compound	space group	functional	remark	lowest optical phonon at the zone centre (negative if imaginary) [cm⁻¹]
tetragonal Al2CuTa	I-4m2, #119	EAM (force field)	doubtful: it relaxed to a cell whose proportions differ from the given one's by over 8%	105.2
orthorhombic CuCo	Cmmm, #65	SevenNet-l3i5 (machine-learned potential)	-	113.8